Simulation summary

Q: What does r2SCAN give for La₃Rh₆Sb₂ (Im3̄m)?
A: The d_NN(Rh–Sb) is 2.76 angstrom and the d_NN(La–Rh) is 2.87 angstrom.